First-principles data

Task: estimate the LDA result for Ti3GaN (#127) (remark: doubtful: it includes the strain energy of another functional's geometry).
Answer: ΔE_f -1.22 eV atom⁻¹

Q: What does r²SCAN give for Ag3AuSe2 (#155) (uniaxial strain ε = +1% along [11-20])?
A: The unit cell dimension a is 7.355 Å, the unit-cell edge length c is 8.509 Å, the density ρ is 8.408 g/cm³, the mean nearest-neighbour distance is 2.641 Å, the shortest Au–neighbor distance in the first coordination shell is 2.475 Å and the d_max from Au to its first coordination shell is 2.475 Å.
In the lab, unstrained Ag3AuSe2 (fischesserite, I4132) shows a density of 9.05 g/cm³ (calculated from X-ray cell).

Q: What does PBEsol give for Pt4AlGa3Ge4 (P-43m) (-1% uniaxial strain along [001])?
A: The volume per atom is 17.5 Å^3/atom.

Q: What does HSE06 give for ScHfMo4 (#216)?
A: The volume per atom is 17.8 Å^3/atom.

Q: What does OFR2 give for InGa3Sb2As2 (#38)?
A: The volume per atom is 26.8 Å^3/atom.

Q: What does PBEsol give for CsCl-type CaPd (#221)?
A: The volume per atom is 20.9 Å^3/atom.

Q: What does PBEsol+DMFT give for NbMoNiAl (#216)?
A: The largest persistent d-electron local moment in the paramagnet is 0.087 μB, the largest instantaneous d-shell magnetic moment is 1.692 μB and the quasiparticle mass enhancement factor m*/m_b is 1.196.

Q: What does r²SCAN give for InGa2BSb3P (#8) (-1% isotropic strain within the (010) plane)?
A: The min. optical phonon freq. at Γ (imag. as negative) is 32.16 cm-1.